First-principles data

Calculations on thenardite-type Cd2SiO4 with SCAN yield a polycrystalline shear modulus G of 46.0 GPa, a Young's modulus of a randomly oriented polycrystal of 124 GPa, a polycrystalline Poisson's ratio ν of 0.342, an elastic stiffness constant C11 of 199 GPa, an elastic stiffness constant C12 of 70.2 GPa and an elastic stiffness constant C13 of 140 GPa.

Calculations on monoclinic double perovskite Sr2YbNbO6 with revPBE+D3 yield an Yb spin moment of 0.84 μB.